Calculations on Ta$_3$Ga on an a-ZrO$_2$ substrate with DFT (r2SCAN) (remark: a learned potential made the glass) yield a work function of the metal surface exposed by separating the interface of 4.088 eV and a W$_{sep}$ (unrelaxed) of 2.453 J/m2.
With DFT (r2SCAN), we obtain for crystalline trinickel aluminide on an a-HfO$_2$ substrate, with 7 O/nm² at the interface (remark: a learned potential made the glass) a work function of the metal surface exposed by separating the interface of 5.473 eV and a W$_{sep}$ (unrelaxed) of 3.806 J/m2.